clean Si(001)-2×1, with its top layer of Sb, reaction Sn (adatom) + Sb (top layer) → Sn (top layer) + Sb (adatom) (incorporation of an adatom), simulation box cross-sectional area: 2.36 nm2 | r2SCAN+rVV10 (remark: includes a rearrangement of the surface) | mean length of the Sn atom's bonds to the host (in the top layer) 2.80 Å
H-covered diamond(111), neutral Sn atom on C's site, simulation box cross-sectional area: 0.88 nm2 | r2SCAN+rVV10 (remark: includes a rearrangement of the surface) | mean length of the Sn atom's bonds to the host (in the top atomic layer) 2.31 Å
adsorbate-free Si(001)-(2×1) strained biaxially by −3.0% in the surface plane, reaction Sn (adatom) + Si (top layer) → Sn (top layer) + Si (adatom) (incorporation of an adatom), slab model with a 2.22 nm² lateral cell | r2SCAN+rVV10 | mean Sn–host bond length (Sn as an adatom) 2.72 angstrom | average bond length between Sn in the topmost layer and the host atoms 2.66 angstrom